Ge-doped brookite TiO₂ (6 Ge on Ti sites per 8 f.u.), one quasi-random cell, stress-free, space group Pc / HSE06 on r2SCAN+rVV10 geometries (remark: not checked against measurements; the brookite cell's phonons weren't tested) / calculated band gap: 4.7 eV
wurtzite Al0.75Sc0.25N with Ga on 8.33% of the cation sites, stress-free, one quasi-random Al32Sc12Ga4N48 cell, lowest unconstrained path found for polarization reversal in 48 formula units / HSE06 on r2SCAN+rVV10 geometries / calculated band gap (at the transition state): 4.0 eV
non-polar orthorhombic (Pbcn) HfO2 with Ti on 6.25% of the cation sites, stress-free, one quasi-random Hf30Ti2O64 cell / HSE06 on r2SCAN+rVV10 geometries (remark: not checked against measurements) / calculated band gap (counting any defect levels): 5.3 eV
boron-doped wurtzite Al₀.₆₇Sc₀.₃₃N (16.7% of cation sites), (0001) film at +2% biaxial strain, one quasi-random Al24Sc16B8N48 cell, uniform polarization reversal through the layered hexagonal structure / HSE06 on r2SCAN+rVV10 geometries / calculated band gap (at the transition state): 2.6 eV